Computed values

* AuCuHfMg (space group F-43m): DFT-r2SCAN σ_abs/V for a small spherical nanoparticle in water at λ = 400–700 nm 23 μm²/μm³, σ_abs/V for a small spherical nanoparticle in water at λ = 700–1350 nm 5.8 μm²/μm³
* Sc4Sb2AsS (space group P2/m): DFT-r2SCAN σ_abs/V for a small spherical nanoparticle in water at λ = 400–700 nm 13 μm²/μm³, σ_abs/V for a small spherical nanoparticle in water at λ = 700–1350 nm 7.1 μm²/μm³
* Ca3N6TaZr2 (space group C2/m): DFT-r2SCAN σ_abs/V for a small spherical nanoparticle in water at λ = 400–700 nm 3.2 μm²/μm³, σ_abs/V for a small spherical nanoparticle in water at λ = 700–1350 nm 21 μm²/μm³
* Sr4Rh2Zn3 (space group C2/m): DFT-r2SCAN σ_abs/V for a small spherical nanoparticle in water at λ = 400–700 nm 27 μm²/μm³, σ_abs/V for a small spherical nanoparticle in water at λ = 700–1350 nm 8.9 μm²/μm³